Calculated properties

Q: What does GGA-PBEsol give for Pt5Cu (Cmmm, orthorhombic)?
A: The N(E) within ~0.2 eV of EF is 1.036 states/eV per atom.

Q: What does optPBE-vdW give for Zr4SiN5 (R-3m) (at 4 GPa)?
A: The N(E) within ~0.2 eV of EF is 0.360 states/eV per atom.